gas-phase reaction WO2Et2 → WO2Et + Et by a collision-limit estimate on r2SCAN-D4//PBE0-D3(BJ) (remark: not checked against measurements) -> log10 of an upper bound on the high-pressure rate constant in s⁻¹ (200 °C) -12.7, log10 of an upper bound on the high-pressure rate constant in s⁻¹ (300 °C) -7.1, log10 of an upper bound on the high-pressure rate constant in s⁻¹ (400 °C) -3.2
gas-phase reaction HfCl3(SH) → HfCl3 + SH by ωB97M-V//PBE0-D3(BJ) (remark: not checked against measurements) -> bond dissociation enthalpy at 298 K 386.4 kJ/mol, Gibbs energy of reaction at 298 K and 1 bar 346 kJ/mol, Gibbs energy of reaction at 500 K and 1 bar 317 kJ/mol, Gibbs energy of reaction at 700 K and 1 bar 290 kJ/mol
additional ruthenium atom in the amorphous Ta2O5 matrix, q = 0, mean over supercells by r2SCAN (remark: a learned potential made the glass) -> Bader charge of Ru (at the start of migration) 0.61 e, net spin moment (at the start of migration) 0 μB, distance from Ru to its nearest atom (at the start of migration) 2.03 Å, strain energy of the glass (at the start of migration) 2.49 eV
bare Au(111), ordered monolayer of the thiol C6HF5S (R-SH → RS* + ½ H2, R = pentafluorophenyl), 3.92 molecules per nm², 2 per cell by rev-vdW-DF2 (remark: not checked against measurements; without the metal adatoms that real thiolates bind; without the herringbone reconstruction) -> reaction energy per molecule (from the uncoated surface and the gas, negative if favourable) -0.65 eV, reaction energy per area (from the uncoated surface and the gas, negative if favourable) -2.5 eV/nm²
a-InGaZnO (In:Ga:Zn = 1:3:2), O atom (bonded to 1 In and 2 Ga at 1.81 to 2.31 Å), undefected host, quenched structure no. 4 by HSE06 on r2SCAN geometries (remark: such values missed their lab check; a learned potential made the glass; the sign means little, as η is near 1) -> quadrupole coupling C_Q of ¹⁷O -5.25 MHz
solid Sn(C4H10Se)2Cl4 (C4H10Se has SMILES CC[Se]CC), molecular crystal, SG P21/c, 2 f.u./primitive cell by rev-vdW-DF2 (remark: this method missed its lab check on differences between like compounds; probably too high, as the crystal has no thermal expansion or disorder) -> sublimation entropy at 298 K and 1 bar 266 J/(mol K)
the gas-phase dissociative ionization e⁻ + Si(OH)(OEt) → Si(OH)⁺ + OEt + 2 e⁻ by PBE0-D3(BJ)//ωB97X-D3(BJ) (remark: not checked against measurements; a structure keeps a stray imaginary mode) -> thermochemical threshold energy at 0 K 11.31 eV
surface reaction CHCCHCHCHC_ads → CHCCH_ads + CHCHC_ads over Rh(211) by harmonic transition-state theory on rev-vdW-DF2 (remark: this method missed its lab check on barriers) -> log10 of the forward rate constant in s⁻¹ (200 °C) 0.0, log10 of the forward rate constant in s⁻¹ (300 °C) 2.4, log10 of the forward rate constant in s⁻¹ (400 °C) 4.0, log10 of the backward rate constant in s⁻¹ (300 °C, per site at unit coverages) 2.3
low-density a-InGaZnO4 (ρ = 5.53 g/cm³), Zn atom (neighbours O at 1.93, 2.02 and 2.06 Å; H at 1.82 Å; nearest metal Ga at 3.10 Å; 1.82 Å from the defect) at an O vacancy holding one H (charge +1; as H on metal; the missing O was bonded to 1 In, 1 Ga and 1 Zn; nearest metals Zn at 1.9 Å, In at 2.1 Å, Ga at 2.7 Å, Zn at 3.4 Å and Zn at 3.4 Å) by r2SCAN ΔSCF (remark: not checked against measurements; a learned potential made the glass; includes a lasting rearrangement of the glass; without the cell's charged background, about 0.2 eV higher per unit of positive charge) -> core-level Zn 2p binding-energy shift (relative to its element's mean in the defect-free film) 0.73 eV
freestanding ZrO2 membrane with (011) faces and 8 cation layers, derived from the monoclinic P21/c polymorph, HCl uptake: 3 per 38 Å² per face by PBEsol on r2SCAN+rVV10 geometries (remark: not checked against measurements; sensitive to the arrangement of H) -> magnitude of the difference between its faces' vacuum levels 0.00 eV
cleavage of the GaH3–AsH3 bond in gas-phase GaH3(AsH3) by ωB97M-V//ωB97X-D3(BJ) (remark: not checked against measurements) -> bond dissociation energy at 0 K 0.33 eV
Ge-Si oxidation reaction of GeH2(OH)-SiH3 (a molecular model of SiGe) with aqueous peroxyacetic acid, 1 M etchant, +3 explicit H2O, multi-step oxidation by ωB97M-V/C-PCM//B3LYP-D4 (remark: this method missed its lab check) -> Gibbs energy of the reactant complex relative to the separated reactants (25 °C) 26.5 kJ/mol, Gibbs energy of the first transition state relative to the separated reactants (Si-O forms, 25 °C) 81.4 kJ/mol, Gibbs energy of the intermediate relative to the separated reactants (with the bond whole, 25 °C) 59.3 kJ/mol, Gibbs energy of the second transition state relative to the separated reactants (Ge-O forms, Ge-Si breaks, O-O breaks and 2 H transfers, 25 °C) 80.1 kJ/mol, Gibbs energy of the product complex relative to the separated reactants (25 °C) -429.8 kJ/mol